Simulation summary

We ran r2SCAN on MgCd2Se3 (P3m1) and found that its mean atomic volume is 28.0 A^3/atom.
When a neutral Ir vacancy (site 1 of 2) in CrIr2Rh (I-4m2) (supercell of 32 atoms) is calculated with HSE06 (remark: doubtful), the total magnetization of the cell is 20.86 Bohr magnetons.